Computed values

GW (G0W0 from PBE) predicts that HfZrTi2O8 in Pmm2 (+4.5% shear strain between [001] and [010]) has a calculated smallest direct gap of 3.942 eV. MACE-MPA-0 (machine-learned potential) predicts that RhTi₅Al₆ in P4/mmm has a VRH shear modulus G of 71.22 GPa, a Hill Young's modulus EH of 180.7 GPa, an elastic constant C11 of 230.7 GPa, an elastic constant C12 of 51.60 GPa, an elastic constant C13 of 109.7 GPa and an elastic constant C33 of 168.4 GPa. GGA-PBE predicts that wurtzite ZnS in P63mc has a calculated band-gap energy of 2.29 eV. As measured, ZnS (P63mc) has a band gap of 3.91 eV (2H, 2 K, gap at Gamma). r2SCAN+D3(BJ) predicts that HfSnS₃Se in P3m1 (lattice parameters set to TiSnS₃Se values) has a mean nearest-neighbour distance of 2.552 Å and an average Hf-site bond length (6 nearest neighbors) of 2.524 Å.